Computed values

Crystal	Symmetry	Theory	Shear modulus [GPa]	E [GPa]
Ca2SnO4	Pbam	r²SCAN+rVV10	73	185